Compound & Space group & Case & Method & Average outward displacement of the defect's nearest neighbors [angstrom] & Largest host-atom relaxation distance [angstrom] \\
\hline
ordered Ge$_{0.7}$Si$_{0.3}$ & P1, no. 1 & neutral silicon monovacancy (V$_{Si}$) (site 3 of 3), 30-site supercell & PBE & -0.289 & 0.505 \\
CsRbTeSe4 & Cm & neutral Te-on-Se antisite (site 2 of 2), 28-atom cell & r2SCAN & 0.092 & 0.135 \\
GeSi$_{5}$ & Imm2, no. 44 & neutral silicon monovacancy (V$_{Si}$) (next to 2 Ge and 2 Si), 30-site supercell & PBEsol & -0.278 & 0.432 \\
ordered Ge$_{1.5}$Si$_{1.5}$N$_{4}$ & Pm, no. 6 & neutral germanium monovacancy (V$_{Ge}$) (site 1 of 3), 28-site supercell & LDA & 0.065 & 0.121 \\
ZnSiPAs & R3m & neutral As-on-P antisite, 28-atom cell & LDA & 0.071 & 0.084 \\
Hf2TaNbC4 & C2/m & neutral Hf vacancy (site 3 of 3), 32-atom cell & r2SCAN & 0.065 & 0.086 \\
Mg$_{5}$ZnO$_{6}$ & C2/m, no. 12 & neutral oxygen monovacancy (V$_{O}$) (next to 6 Mg), 36-site supercell & PBE & 0.017 & 0.023 \\
4H-germanium & - & neutral vacancy (V$_{Ge}$) (site 1 of 2), 32-site supercell & r2SCAN & -0.160 & 0.357 \\